Computed values

Compound & Space group & Functional & Remark & Calculated band gap [eV] \\
\hline
Sm3Sc3Pd2Pt & P-62m & r2SCAN meta-GGA & 4f levels left out & 0.0 \\